First-principles data

Formula & Case & Method & Remark & Added-H formation energy with H$_2$ at 0 K as reference, no corrections [eV] \\
\hline
wurtzite Al$_{0.67}$Sc$_{0.33}$N(0001) film sandwiched between two Pt(111) electrodes under short-circuit boundary conditions & 8 cation planes thick, ordered alloy with zigzag chains of the rarer cation, fcc Pt strained to fit the film, abrupt single-domain model, polarized from bottom to top, with one added H atom in the layer of cation plane 4 from the bottom, one per 55 Å², neutral cell & PBEsol on r2SCAN+rVV10 geometries & not checked against measurements & 0.44 \\
zero-bias MIM junction of FE Hf$_{0.5}$Zr$_{0.5}$O$_2$(001) (Pca2_1) with W(110) on both sides & 8 cation planes thick, ordered alloy, bcc W strained to fit the film, abrupt single-domain model, polarization counted from cubic fluorite, polarized from bottom to top, with one added H atom in the bottom electrode, one per 79 Å², neutral cell & PBEsol with a finer k-mesh on r2SCAN+rVV10 geometries & not checked against measurements & 0.38 \\